Computed values

- Ni₃Fe₂Mn₅ (space group P4/mmm, no. 123), (1 1 0) face, 8.1 Å thick film: DFT-PBEsol (remark: doubtful) vacuum work function 4.7 eV
- CuAuYSi₂ (space group I-4m2, no. 119), (1 0 0) face, 12.1 Å thick film: HSEsol vacuum work function 4.3 eV
- CuSc₃ (space group Pnma, no. 62), (0 0 1) face, 9.0 Å thick film: DFT-PBEsol vacuum work function 3.8 eV
- IrRbPoO₆ (space group P312, no. 149), (11-20) face, 5.5 Å thick film: DFT-PBEsol (remark: doubtful) vacuum work function 5.6 eV
- GeTe, Te-site Br (2-fold site) in a sheet, substitution level 1/16: rev-vdW-DF2 (remark: doubtful) vacuum work function 4.4 eV
- Sc3Zr (space group P63/mmc), (0001) surface, 5.1 Å film: DFT-HSE06 vacuum work function 3.7 eV
- PtFe (space group C2/m, no. 12), (1 0 0) face, 8.6 Å thick film: DFT-r2SCAN vacuum work function 4.9 eV
- ScZn2 (space group P6/mmm), (11-20) surface, 10.7 Å film: TASK vacuum work function 4.0 eV